According to RPBE, Zr2AlC MAX phase in P63/mmc (compare: mixture) has a GGA-RPBE atomic volume of 17.72 Å3/atom and a RPBE enthalpy of formation ΔH_f at 0 K of -0.659 eV/atom.

At the r2SCAN level, Mn6Fe7 in R3m shows an enthalpy of formation of 0.07 eV/atom.

According to r2SCAN, the F interstitial in Ti₇SiN₈ in #225 has a V(host + one F atom) − V(host) of 20.4 Å3 and a change in the cell's net magnetic moment due to a single fluorine interstitial of 0.00 Bohr magnetons.

According to r2SCAN+rVV10, L10 AuCu (100) has a workfunction of 4.71 eV.

According to r2SCAN+rVV10, Mg₈LiGe₄ in #221 has an enthalpy of formation of -0.28 eV/atom.

At the r2SCAN level, Ta₆CN₂ (101̄0) in #162 shows a workfunction of 3.91 eV.

At the r2SCAN level, NbYSi in #129 shows a magnetic moment of 0.22 μB per atom.

At the r2SCAN level, Sn₁₅GaO₃₂ (001) in #69 shows a surface energy per unit area of 1.22 J m-2.

According to r2SCAN, CdHf₃N in #221 has a magnetic moment of 0.00 μB per atom.

According to r2SCAN, FeCo6Al5 in Cmmm has a maximum magnetic moment on an individual atom of 3.03 Bohr magnetons, a spontaneous magnetization of 0.00 T, an absolute spin polarisation at the Fermi level of 0.00 % and an energy of the lowest non-ferromagnetic order relative to the ferromagnetic state of -13 meV per magnetic atom.

At the r2SCAN level, margarosanite (PbCa₂Si₃O₉) shows a magnetic moment of 0.00 μB per atom.

According to HSE06, Ga₆Ge₅ in #167 has a computed minimum direct energy gap of 0.12 eV and a computed band gap with SOC of 0.06 eV.

According to r2SCAN+rVV10, RuCo₂Sc₈ in #12 has an enthalpy of formation of -0.20 eV/atom.

At the r2SCAN, without spin-orbit coupling, averaged at 300 K, over all directions level, PbZn15Ge16O48 in R3 shows an average effective mass of holes of 6.27 m_0.

According to HSE06, AlNaH₄ in #88 has a magnetic moment of 0.00 μB per atom.

According to DD-r2SCANH with spin-orbit coupling, SnInCl₃ in #148 has an excess of the smallest direct bandgap over the fundamental bandgap at the DD-r2SCANH level of 0.06 eV.

According to r2SCAN0, CaCF₆ in #225 (no spin) has an average volume per atom of 13.3 Å3/atom.

According to r2SCAN+rVV10, Ca8Zn4Ge5Si3O28 in P1 has an average volume per atom of 12.6 Å3/atom.

According to r2SCAN, Cu₂Mg₂Ca₃P₄ in #164 has an average volume per atom of 19.7 Å3/atom.

At the HSE06 level, ordered Zr₀.₅Ti₀.₅S₃ in #6 shows a computed band gap E_g of 1.47 eV.

According to the study of doping limits (r2SCAN+rVV10, against HSE06's band edges), LiCl in #186 has an n-type doping limit below the conduction band minimum of 0.47 eV and a p-type doping limit above the VBM of 0.63 eV.

According to r2SCAN, Ga₃Fe₂ in #164 has an enthalpy of formation of -0.10 eV/atom.

According to r2SCAN, the (0001) surface of Li3Ni4Sn2 in P-3m1 has a workfunction of 2.65 eV.

According to a fit to the RPA's screening (on r2SCAN's bands), InHg₂AgS₄ in #121 has a reciprocal screening length of 1.20 Å⁻¹.

At the r2SCAN level, NbNaO₂ in #194 (remark: no self-trapped carrier was found) shows a self-trapping energy of the electron polaron of 0.00 eV.

At the r2SCAN+U+rVV10 level, the (010) surface of Li4Ni3Sn(PO4)4 in Pm (remark: from the mean of two faces 0.5 eV apart; a learned potential puts a cut that couldn't be used 0.31 J/m² lower) shows an electron affinity at the semilocal level of 3.14 eV and an ionization potential (semilocal DFT) of 5.34 eV.

At the r2SCAN level, InScF₆ in #148 shows a calculated density of 3.72 g/cc, a signed distance to the hull of all other phases (positive above) of 1 meV atom⁻¹ and an E_coh of 4.99 eV/atom.

At the r2SCAN+rVV10 level, a neutral Sb vacancy in Tb4Rh7Sb6 in Im-3m (remark: 4f moments left out) shows a change in net magnetic moment per vacancy of 0.00 Bohr magnetons.

At the r2SCAN+rVV10 level, the (130) surface of ScGe2 in Cmcm shows a surface energy per unit area of 1.28 J m-2.

At the r2SCAN level, the He interstitial in Ni₂₅Si₉ in #147 shows a single-atom helium binding energy in the host of -3.47 eV, a V(host + one He atom) − V(host) of 6.3 Å3 and a change in the cell's net magnetic moment due to a single helium interstitial of 0.00 Bohr magnetons.

According to r2SCAN+rVV10, ZnBe2S3 in Fdd2 has an average volume per atom of 15.9 Å3/atom.

According to r2SCAN, TaSr₆O₈ in #225 (remark: the magnetic order is undecided) has a maximum magnetic moment on an individual atom of 0.02 Bohr magnetons, a spontaneous magnetization of 0.04 T and an absolute spin polarisation at the Fermi level of 60 %.